Computed values

At the transition-state theory on optB88-vdW//r2SCAN+rVV10 level, the reaction Si-H* + SiH3Me → Si-SiH2Me* + H2 (SiH3Me = methylsilane) on H-passivated Si(110) with a single H bonded to every outermost Si atom (1.25 nm² surface unit cell, gas-phase pressure of 10 Pa) (remark: r2SCAN+rVV10 missed its lab check on sticking probabilities; a lower path may exist) shows a log10 of the net rate per site in s⁻¹, ignoring competing reactions (150 °C) of -25.1, a log10 of the net rate per site in s⁻¹, ignoring competing reactions (250 °C) of -20.0, a log10 of the net rate per site in s⁻¹, ignoring competing reactions (350 °C) of -16.5 and a log10 of the net rate per site in s⁻¹, ignoring competing reactions (450 °C) of -13.9.
According to transition-state theory on optB88-vdW//r2SCAN+rVV10, the reaction C2H6ClOSi* + H* → C2H7ClOSi at a full inhibitor layer of dichlorodimethylsilane (bound by SiMe2Cl2 + H* → SiC2H6Cl* + HCl; 2.8 per nm²) on amorphous SiO2 film surface with an areal OH density of 4.1/nm² (1.45 nm² supercell) (remark: r2SCAN+rVV10 missed its lab check on layers' densities and losses; one patch of a glass that a learned potential made; the loss may only thin the layer; the slab has a lower form) has a log10 of the net rate per site in s⁻¹, ignoring competing reactions (150 °C) of -10.3, a log10 of the net rate per site in s⁻¹, ignoring competing reactions (250 °C) of -4.9, a log10 of the net rate per site in s⁻¹, ignoring competing reactions (350 °C) of -1.7 and a log10 of the net rate per site in s⁻¹, ignoring competing reactions (450 °C) of 0.3.
At the transition-state theory on rev-vdW-DF2//r2SCAN+rVV10 level, the reaction O-H* + MoO2Br2 → O-MoO2Br* + HBr at a full inhibitor layer of acetic acid (bound by AcOH + OH* → C2H3O2* + H2O; 5.4 per nm²) on amorphous Al2O3 with 7.2 OH per nm² (1.11 nm² cell, gas at 10 Pa) (remark: not checked against measurements; one patch of a glass that a learned potential made; the reference layer relaxed to a lower form; the slab has a lower form; with estimated vibrations) shows a log10 of the net rate per site in s⁻¹, ignoring competing reactions (250 °C) of -10.7, a log10 of the net rate per site in s⁻¹, ignoring competing reactions (400 °C) of -8.4 and a log10 of the net rate per site in s⁻¹, ignoring competing reactions (550 °C) of -7.0.
According to transition-state theory on r2SCAN+rVV10, the reaction SiMe3(NMe2) → SiMe3* + NMe2* (with further changes of bonds; SiMe3(NMe2) = (dimethylamino)trimethylsilane) on m-HfO2(-111) with surface hydroxyls present as bridging OH (2.3 nm⁻²) and terminal OH (2.3 nm⁻²) (1.31 nm² surface unit cell, gas-phase pressure of 10 Pa) (remark: this method missed its lab check on sticking probabilities; a lower path may exist; other bonds change too; with estimated vibrations) has a log10 of the net rate per site in s⁻¹, ignoring competing reactions (150 °C) of -4.2, a log10 of the net rate per site in s⁻¹, ignoring competing reactions (250 °C) of -4.0, a log10 of the net rate per site in s⁻¹, ignoring competing reactions (350 °C) of -3.9 and a log10 of the net rate per site in s⁻¹, ignoring competing reactions (450 °C) of -3.7.
According to transition-state theory on optB88-vdW//r2SCAN+rVV10, the reaction O-H* + HfCl4 → O-HfCl3* + HCl at a full inhibitor layer of 3-hexyne (bound by hexyne + H* → C6H11*; 2.8 per nm²), less one molecule per cell, on Cu2O(100) with a bridging OH density of 5.6 nm⁻², as a model of the native oxide on Cu (1.43 nm² surface unit cell, gas-phase pressure of 10 Pa) (remark: not checked against measurements; an unconfirmed saddle; other bonds change too; with estimated vibrations) has a log10 of the net rate per site in s⁻¹, ignoring competing reactions (150 °C) of 4.2, a log10 of the net rate per site in s⁻¹, ignoring competing reactions (250 °C) of 4.1 and a log10 of the net rate per site in s⁻¹, ignoring competing reactions (350 °C) of 4.1.
According to transition-state theory on optB88-vdW//r2SCAN+rVV10, the reaction aniline → NHPh* + H* (by N-H scission, on the surface's metal atoms) on (2×1)-O/Mo(110) with 1/2 ML of O at 3-fold sites (1.12 nm² surface unit cell, gas-phase pressure of 10 Pa) (remark: r2SCAN+rVV10 missed its lab check on sticking probabilities; assumes that the H is carried off) has a log10 of the net rate per site in s⁻¹, ignoring competing reactions (150 °C) of 0.4, a log10 of the net rate per site in s⁻¹, ignoring competing reactions (250 °C) of 1.1, a log10 of the net rate per site in s⁻¹, ignoring competing reactions (350 °C) of 0.8 and a log10 of the net rate per site in s⁻¹, ignoring competing reactions (450 °C) of 0.6.
According to transition-state theory on rev-vdW-DF2//r2SCAN+rVV10, the reaction CoCp2 → Co(C5H5)* + C5H5* (CoCp2 = bis(cyclopentadienyl)cobalt) on bare Co(0001) slab (0.84 nm² surface unit cell, gas-phase pressure of 10 Pa) (remark: this method missed its lab check on sticking probabilities; crowded by its periodic images; from a constrained structure, not a true saddle; the adsorbed molecule has a nearly broken bond; with estimated vibrations) has a log10 of the net rate per site in s⁻¹, ignoring competing reactions (150 °C) of 4.2, a log10 of the net rate per site in s⁻¹, ignoring competing reactions (250 °C) of 4.2, a log10 of the net rate per site in s⁻¹, ignoring competing reactions (350 °C) of 4.2 and a log10 of the net rate per site in s⁻¹, ignoring competing reactions (450 °C) of 4.0.
At the transition-state theory on HSE06-D3(BJ)//r2SCAN+rVV10 level, the reaction O-H* + RuCpEt(CO)2 → O-Ru(C5H5)(CO)2* + C2H6 (RuCpEt(CO)2 = dicarbonyl(cyclopentadienyl)(ethyl)ruthenium) on amorphous WO3 with 4.1 OH per nm² (a model of tungsten's native oxide) (1.46 nm² cell, gas at 10 Pa) (remark: r2SCAN+rVV10 missed its lab check on sticking probabilities; a lower path may exist; one patch of a glass that a learned potential made) shows a log10 of the net rate per site in s⁻¹, ignoring competing reactions (150 °C) of 1.5, a log10 of the net rate per site in s⁻¹, ignoring competing reactions (250 °C) of 1.0, a log10 of the net rate per site in s⁻¹, ignoring competing reactions (350 °C) of 0.7 and a log10 of the net rate per site in s⁻¹, ignoring competing reactions (450 °C) of 0.5.